DFT results

compound, system, theory, remark, ΔG° at 25 °C [kJ mol⁻¹]
"aqueous conversion of [Pb(C2O4)(OH)(H2O)]⁻ (distorted seesaw, singlet, ligand bound by 2 carboxyl O) to [Pb(C2O4)(OH)]⁻ (trigonal pyramidal, singlet, ligand bound by 2 carboxyl O)", "balanced by liquid water; ligand, in any protonation state: oxalate", ωB97M-V/SMD//B3LYP-D4 with no outer waters, not checked against measurements, -8.3
"aqueous conversion of [Bi(C2H8N2)(OH)(H2O)4]²⁺ (distorted pentagonal bipyramidal, singlet, ligand bound by 2 amine N) to [Bi(C2H8N2)(OH)(H2O)3]²⁺ (octahedral, singlet, ligand bound by 2 amine N)", "balanced by liquid water; ligand, in any protonation state: ethylenediamine", r2SCAN-D4/SMD//B3LYP-D4 with no outer waters, not checked against measurements, -5.6